Simulation summary

Task: estimate the r2SCAN+rVV10 result for Ca₃Nb₆O₁₁ (P-3m1, #164).
Answer: formation energy -2.80 eV per atom

Task: estimate the r2SCAN's bands fitted to HSE06's (with spin-orbit coupling) result for ordered Mg₀.₂₅Cd₀.₂₅Zn₀.₅Te (I-4, #82) (temperature: 900, bands: hse06, carriers: holes, doping: 19).
Answer: band gap of the bands used, in HSE06 with spin-orbit coupling 1.97 eV

Task: estimate the r2SCAN+U result for Cr4SiS8 (F-43m).
Answer: theoretical band gap 1.41 eV

Q: What does r2SCAN meta-GGA give for a (20-23)-oriented surface of SrBe₃O₄ (P-62c, #190)?
A: The surface energy is 1.31 J/m².

Task: estimate the r2SCANh result for CdAlBiTe (Pca2₁, #29).
Answer: magnetic moment 0.00 μB per atom

Task: estimate the r2SCAN meta-GGA result for Ca₂Al₃ (Fdd2, #43).
Answer: formation energy -0.28 eV per atom

Q: What does r2SCAN meta-GGA give for ThPtP (P-6m2, #187)?
A: The formation energy is -1.49 eV per atom.

Q: What does r2SCAN meta-GGA give for CaNi₆Si₄ (P-6m2, #187)?
A: The bulk modulus is 172 GPa.